Within HSE06, the random-alloy phase of SrHf$_{0.125}$Sn$_{0.875}$O$_3$ (I4/mcm, #140) (remark: The cell didn't keep the structure that is given, since the atoms of one kind of site moved 0.32 Å together, so its values are those of a distorted form) is found to have a computed band gap with SOC of 3.89 eV and a computed E$_g$^dir of 4.04 eV.

Within r²SCAN, a (110)-oriented surface of A15 Nb$_3$Pt (terminated by half a plane of Nb, with Nb and Pt beneath) is found to have a workfunction of 3.99 eV.

Within r2SCAN+rVV10 with HSE06 band edges, a Rb vacancy defect (VRb) in Rb$_2$Pd$_3$Se$_4$ (Fddd, #70) (under the most favorable growth conditions for the defect) is found to have an energy of formation for net charge 0 with the electron chemical potential at the VBM of 0.69 eV and an energy of formation for net charge -1 with the electron chemical potential at the VBM of 1.11 eV.

F replacing O (FO) in breyite (calcium metasilicate) (P$\bar{1}$, #2) (2i site at (0.45, 0.69, 0.86)) was studied in HSE06, where its ε(+1/−1) − E$_v$ equals 4.45 eV and its E$_c$ − ε(+1/−1) equals 2.16 eV.

Within r2SCAN with HSE06 band edges, La replacing Ba (LaBa) in BaWTeO$_5$F$_2$ (P2$_1$/c, #14) (remark: further charges may be stable) is found to have a zero-phonon line for hole capture in charge state 0 of 3.26 eV, a Franck–Condon shift for hole capture at charge 0 of 1.27 eV, a mean phonon energy E$_{ph}$ for capture of a hole by the 0 charge state of 66 meV, a classical activation energy for non-radiative capture of a hole by the defect with charge 0 of 0.78 eV, a PL band maximum ħω_max for radiative capture of a VBM hole in charge state 0 of 1.99 eV and a spectral width of the emission at T = 300 K (h⁺ capture, initial q = 0) of 0.74 eV.

A (100)-oriented surface of Cs$_2$TlBr$_5$ (Pnma, #62) (terminated by half a plane of Cs, with Cs, 3 Br, 3 Br, half a plane of Cs and Tl beneath, from the bulk band edges) was studied in HSE06, where its ionisation energy equals 5.15 eV.

Bi2OS2 (P4/nmm) was studied in r2SCAN+rVV10, where its atomic volume equals 21.7 Å³ per atom.

Within r²SCAN, a neutral Rh vacancy defect (VRh) in NdRhIn$_5$ (P4/mmm, #123) (μ_Rh at the Rh-rich limit) is found to have a ΔE$_f$ of 2.10 eV.

A (001)-oriented surface of CaCuAuSi$_2$ (I$\bar{4}$m2, #119) (terminated by half a plane of Ca, with Si beneath) was studied in r²SCAN, where its change in distance of the outermost Ca atoms from the slab midplane on relaxation equals -0.27 Å.

Within r2SCAN with HSE06 band edges, N replacing Ge (NGe) in Ca$_3$Ge$_4$ (P6$_3$/m, #176) (Wyckoff 12i, x = 0.09, y = 0.35, z = 0.1, growth conditions giving the defect its lowest formation energy) (remark: further charges may be stable) is found to have a midgap formation energy of 1.91 eV.

A (10$\bar{1}$)-oriented surface of NaNbO$_2$F$_2$ (P2$_1$/c, #14) (terminated by half a plane of F, with half a plane of F and O beneath) was studied in r²SCAN, where its specific surface energy equals 0.57 J/m².

A (100)-oriented surface of PrOsPO (P4/nmm, #129) (PrOsPO-terminated, with PrOsPO beneath) was studied in r²SCAN, where its workfunction equals 3.94 eV.

Within PBE0, the complex formed by Ca replacing Y and an Y vacancy defect (CaY–VY) in cubic yttrium oxide (Ia$\bar{3}$, #206) (remark: the host may rearrange around Ca_Y–v_Y(0); the host may rearrange around v_Y(+1)) is found to have a binding energy (Ca$_\text{Y}^{-1}$ + Vac$_\text{Y}^{+1}$ → (Ca$_\text{Y}$–Vac$_\text{Y}$)$^{0}$, energy cost of separating the pair) of 0.58 eV.

Within r2SCAN with HSE06 band edges, a Na-on-Mg antisite (NaMg) in Na$_6$MgS$_4$ (P6$_3$mc, #186) is found to have a number of unpaired electrons (q = +1) of 0.00, a number of unpaired electrons (q = 0) of 1 and a number of unpaired electrons (q = -1) of 0.00.

Within HSE06, Cu replacing Be (CuBe) in beryllium carbide (Fm$\bar{3}$m, #225) is found to have an ε(0/−1) − E$_v$ of 0.05 eV and an E$_c$ − ε(0/−1) of 1.86 eV.

Within r2SCAN+rVV10, Ca$_2$AtBr$_3$ (R$\bar{3}$m, #166) is found to have an exfoliation energy per unit area of 9.4 meV/Å², an energy of exfoliation of 50 meV atom⁻¹, a monolayer E$_{vac}$ − E$_{VBM}$ of 7.07 eV and a 1L electron affinity of 2.56 eV.

A S vacancy defect (VS) in ordered CdSe$_{0.25}$S$_{0.75}$ (Pmn2$_1$, #31) (Wyckoff position 4b at (0.25, 0.33, 0.11), most favourable chemical potential limit for the defect) was studied in r2SCAN+rVV10 with HSE06 band edges (remark: further charges may be stable), where its midgap formation energy equals 1.23 eV.

A native Sr interstitial (Sr$_\text{i}$) in Sr$_3$Sc$_2$O$_6$ (I4/mmm, #139) (under the most favorable growth conditions for the defect) was studied in r2SCAN with HSE06 band edges (remark: further charges may be stable), where its midgap formation energy equals -0.31 eV.

Within HSE06, the complex formed by F replacing O and N replacing O (FO–NO) in monoclinic zirconia (P2$_1$/c, #14) is found to have an ε(+3/0) − E$_v$ of 1.63 eV, an E$_c$ − ε(+3/0) of 3.57 eV, an ε(0/−1) − E$_v$ of 5.19 eV and an E$_c$ − ε(0/−1) of 0.02 eV.

Within DD-RSH-CAM, Mg replacing La (MgLa) in La$_4$Zr$_3$O$_{12}$ (P1, #1) (site at 0.56 0.09 0.26, multiplicity 1, Wyckoff letter a) is found to have an ε(+2/+1) − E$_v$ of 1.80 eV, an E$_c$ − ε(+2/+1) of 4.77 eV, an ε(+1/−1) − E$_v$ of 1.91 eV and an E$_c$ − ε(+1/−1) of 4.66 eV.

Si replacing B (SiB) in magnesium boron nitride (P4/mmm, #123) was studied in r2SCAN with HSE06 band edges (remark: further charges may be stable), where its ε(−1/−2) − E$_v$ equals 1.09 eV and its E$_c$ − ε(−1/−2) equals 0.17 eV.

Within r2SCAN+rVV10 with HSE06 band edges, a native S interstitial (S$_\text{i}$) in 1T-hafnium disulfide is found to have an ε(0/−2) − E$_v$ of 1.82 eV and an E$_c$ − ε(0/−2) of 0.03 eV.

Within r2SCAN+rVV10 with HSE06 band edges, a Cu-on-Y antisite (CuY) in BaYCuTe$_3$ (Cmcm, #63) (remark: further charges may be stable) is found to have a number of unpaired electrons (q = -1) of 1 and a number of unpaired electrons (q = -2) of 0.00.

Within RPA+ on r2SCAN's orbitals, O-vacancy-assisted migration of O-site Cl in tetragonal strontium titanate (triply positive) (remark: The guest and the vacancy have formal charges of one sign, so they may repel, and be kept together only by the definition; this method missed its lab check) is found to have a migration barrier in all three dimensions of 0.62 eV.